DFT results

[HSE06 ΔSCF on r2SCAN+rVV10 geometries] hydroxylated m-HfO2(-111) slab with 2.3 singly coordinated and 2.3 bridge-bonded OH groups per nm² of surface, surface Hf atom (bonded to 6 O and H, and to C of the adsorbate; 1.8 Å below the adsorbate-free surface's top heavy atom) beside intact adsorbed AlHMe2, adsorbed at an areal density of 0.76/nm² (remark: its lab check passed, but had no case like this; a bond of the surface opens; less sure for a transition metal in a compound): Hf 4f7/2 binding energy shift relative to the substrate peak = 0.11 eV